Crystal  Symmetry  Theory  Energy of mixing from ScIn2AlN4 and ScGa2AlN4 in the Pm structure [meV/atom]
ScInGaAlN4  Pm  DFT (LDA)  33.76